First-principles data

Compound; System; Method; Remark; Result
Si0.5Ge0.5(100), with OH on each dimer's Si and H on its Ge, on alternate sides of the row; "Sn atom (in C8H26N4Sn; bonded to 4 N, and to Ge of the surface) of reacted Sn(NMe2)4 (turned into C8H26N4Sn (with H2 from the slab, on Ge)), coverage 0.82 per nm²"; r2SCAN ΔSCF on r2SCAN+rVV10 geometries; "not checked against measurements; one random arrangement of the alloy; other products may be lower"; "Sn 3d5/2 binding-energy shift from the gas-phase Sn(NMe2)4 reference (Sn bonded to 4 N) -0.78 eV; initial-state part of the Sn 3d5/2 shift (relative to Sn bonded to 4 N in gaseous Sn(NMe2)4) 1.00 eV; final-state (screening) part of the Sn 3d5/2 shift (relative to Sn bonded to 4 N in gaseous Sn(NMe2)4) -1.78 eV"
SiO2(101) (α-cristobalite, 4.9 F nm⁻²); Sn atom (bonded to 4 N) of intact adsorbed Sn(NMe2)4, coverage 0.61 per nm²; PBEsol ΔSCF on r2SCAN+rVV10 geometries; not checked against measurements; Sn 3d5/2 binding-energy shift from the gas-phase Sn(NMe2)4 reference (Sn bonded to 4 N) 1.14 eV